Calculated properties

CoNiSe2 (space group P-3m1) by PBEsol -> volume 14.4 Å³ per atom